DFT results

* Co substituting for Si at the coincidence interface of C54 TiSi2(001) with Si-terminated 3C-SiC(111), one solute atom per 0.59 nm², matched at 3:7 surface cells, rotated by 10.7°, SiC strained by 1.6% and 1%, with a the shortest axis and c the longest: r2SCAN meta-GGA (remark: not checked against measurements; an idealized interface, with no sites tried inside the SiC) free-surface segregation energy from a substitutional site in bulk TiSi2 (negative if bound) (solute on the TiSi2 fracture surface) -2.43 eV